{"formula": "amorphous SiO2 surface with 4.1 OH groups per nm²", "case": "band of the torsion of OH bonded to Si (mixed with the motion of the slab's own bonds; one mode per cell) at the reacting site after the step O-H* + SiMe3Cl → O-SiMe3* + HCl, 1.5 nm² cell", "xc": "PBEsol", "remark": "such values missed their lab check in r2SCAN+rVV10; one small patch, and a learned potential made the glass; the product may have lower forms; less sure, as it couples to atoms that were held", "ω_harm [cm⁻¹]": 802}
{"formula": "4H-silicon carbide", "case": "nearest-neighbor O_C–Al_Si pair, 4H polytype, charge -1, C1 symmetry, local vibrational mode: the only one, mainly a stretch of Si-O, in a phonon gap", "xc": "r²SCAN", "remark": "its lab check passed, but had no case like this; the structure may be metastable in r2SCAN", "harmonic vibrational wavenumber [cm⁻¹]": 718}